Simulation summary

4H-SiC (P6_3mc), Co-on-Si substitution, 4H polytype, charge -2, spin 3/2, on the hexagonal site of Si, about C3v symmetry, nucleus: C with 4 Si at 1.87 to 1.91 Å, 4.78 Å from the atom with the most spin, mean of 3 alike by r²SCAN on HSE06 geometries (remark: in a test radical the isotropic part was over 25% off the all-electron value) -> ¹³C isotropic hyperfine parameter a_iso 1.89 MHz, b(¹³C) (where A∥ = a + 2b) 0.28 MHz
diamond (C), Mg on a lattice site, charge -1, spin 1/2, about C3v symmetry, nucleus: C with 4 C at 1.52 to 1.55 Å, 2.29 Å from the atom with the most spin, mean of 3 alike by HSE06 -> ¹³C isotropic hyperfine parameter a_iso 34.8 MHz, b(¹³C) (where A∥ = a + 2b) 5.66 MHz, net unpaired spin inside the atomic Voronoi polyhedron 0.043 electrons, PAW-sphere s spin population of the atom 0.005 electrons, p-projected spin magnetization within the atom's PAW sphere 0.027 electrons